According to r2SCAN, O6 Sb2 Sn1 [C2/c] (-2.4% biaxial strain in (001), no Poisson relaxation) has a total energy per atom referenced to zero strain of 15.07 meV/atom and a ⟨σ∥⟩ (tension positive) of -7.851 GPa. At the HSE06 level, Pd2 Pu1 Si2 [I4/mmm] ((110) biaxial strain, ε = +2.4%) (remark: doubtful: the result may have an error that comes from the set-up or the analysis) shows a highest spin moment of any atom of 4.810 μ_B.